Q: What does DFT (PBEsol) give for the (010) face of CoFe (Cmmm) (thickness t = 4.0 Å)?
A: The density of states within about 0.2 eV of the Fermi level is 0.826 states/eV per atom, the spin polarisation near the Fermi level is -60.88 % and the largest spin moment on one atom is 2.814 μB.

Task: estimate the PET-OMat-S (machine-learned potential) result for AlB3As4 (P-43m).
Answer: transverse speed of sound in a polycrystal 4.056 km/s and elastic Debye temperature 525.5 K

Task: estimate the r2SCAN+D3(BJ)-ATM result for a neutral Te-on-Se antisite (site 1 of 2) in a sheet of MoSeTe (36-atom cell) (remark: doubtful).
Answer: ionization potential 5.1 eV

Task: estimate the DFT (r2SCAN) result for Au at the Cd position in wurtzite cadmium monosulfide (site fraction 1/18).
Answer: lattice constant a 4.146 Å, lattice constant c 6.781 Å, mean distance from the doped site to its 4 nearest neighbours 2.490 Å and change in volume per atom -0.620 %

Q: What does SCAN give for Ga2PAs (Cm)?
A: The volume is 21 Å³ per atom.

Task: estimate the DFT (PBE) result for BaPbZrNbO6 (I4/mmm).
Answer: calculated band gap 0.0 eV

Q: What does DFT (LDA) give for Li at the Zn position in kesterite-type copper zinc tin sulphide (site fraction 1/4) (remark: doubtful: it includes the strain energy of another functional's geometry)?
A: The substitution energy is -0.6 eV.

Task: estimate the HSE06@PBE result for trigonal Se (P3121).
Answer: calculated band gap 1.7 eV
Experimentally, it has a band gap of 1.8 eV (298 K).

Q: What does DFT (PBEsol) give for FeB-type lanthanum monosilicide?
A: The density of states within about 0.4 eV of the Fermi level is 0.809 states/eV per atom.

Q: What does DFT (PBEsol) give for the (11-20) surface of hexagonal WSi2 (P6222) (9.9 Å film)?
A: The work function is 4.6 eV.
Experimentally, WSi2 (I4/mmm) has a work function of 4.62 eV.

Task: estimate the DFT (PBEsol) result for Na2CdSnSe4 (C2/m).
Answer: lowest optical phonon at the zone centre (negative if imaginary) 60.66 cm⁻¹

Q: What does PBE+D3 give for a neutral Ga-on-Bi antisite in zinc-blende GaBi (F-43m) (32-atom cell, Ga-rich) (remark: doubtful: it includes the strain energy of another functional's geometry)?
A: The defect formation energy is 0.5 eV.

Task: estimate the DFT (PBEsol) result for P at the C position in Si5C (P3m1) (site fraction 1/4) (remark: doubtful: it includes the strain energy of another functional's geometry).
Answer: substitution energy -2.1 eV

Task: estimate the DFT (r2SCAN) result for a (001) slab of Ru2Al3 (about 7 Å thick, with copper in place of the outermost aluminum).
Answer: calculated band gap 0.0 eV

Task: estimate the DFT (PBE) result for the (111) surface of Ni3In (Pm-3m) (4.3 Å film).
Answer: work function 4.6 eV

Task: estimate the MACE-MPA-0+D3(BJ) (machine-learned potential) result for a neutral O vacancy in Ba2ZrSnO6 (Fm-3m) (40-atom supercell, referenced to the pure elements).
Answer: defect formation energy 4.9 eV